When Rh2Zn (I4/mmm) is calculated with DFT-HSE06 (remark: doubtful: it includes the strain energy of another functional's geometry), the energy of formation is -0.2 eV/atom.